Simulation summary

HSE06 hybrid DFT run on L12 InMg3 [Pm-3m] finished: density of states within about 0.2 eV of the Fermi level = 0.344 states/eV per atom, mean Fermi velocity = 11.80 10⁵ m/s
TASK run on FeB-type hafnium monosilicide, +0.5% (100) biaxial strain finished: density of states within about 0.2 eV of the Fermi level = 0.184 states/eV per atom